Calculations on monoclinic Sc₄FeAl (C2/c, monoclinic) with r2SCAN yield an average net Bader charge per Sc atom of 1.17 e, an average net Bader charge per Fe atom of -2.26 e and an average net Bader charge per Al atom of -2.41 e.